DFT results

Within DFT-r2SCAN, CaY2Rh9 (R-3m) is found to have a lightness (L*) of 85, a redness (a*) of 0.00, a b* of 4 and a C* of 4. Within r²SCAN+U, Ca2Cr3O8 (P-1) is found to have an energy separation between the spin-up and spin-down valence band maxima of 1.09 eV and an absolute difference between majority- and minority-spin CBM energies of 1.82 eV. Within DFT-r2SCAN, RhZnIn (P-62m) is found to have an E_form of -0.3 eV/atom. YbPdCu4 (F-43m) was studied in DFT-r2SCAN, where its mean net atomic charge of Yb from Bader analysis equals 1.42 e, its mean net atomic charge of Pd from Bader analysis equals -0.63 e and its mean net atomic charge of Cu from Bader analysis equals -0.20 e. Within DFT-r2SCAN, Ni2Al9 (P21/c) is found to have an ε″ (interband, 3 eV) of 18 and an ε″ (interband, 5 eV) of 5.6. Within DFT-r2SCAN, NiPd (Cmcm) is found to have a dNN(Ni–Ni) of 2.37 Å and a shortest Ni–Pd bond length of 2.57 Å. Within r²SCAN+rVV10, SrCaMgBr6 (P-31c) is found to have a mn* parallel to the (001) plane of 0.33 m_0 and an effective mass of electrons along the crystallographic c axis of 0.37 m_0. Within DFT-r2SCAN, Mg3Pd2 (R-3) is found to have an ε″ (interband, 3 eV) of 6.2 and an ε″ (interband, 5 eV) of 3.4.